Crystal; Space group; Method; Bulk modulus B_0 [GPa]
ZrTa2Ga; #63; r2SCAN; 152
Nb9WO25; #5; r2SCAN+U; 162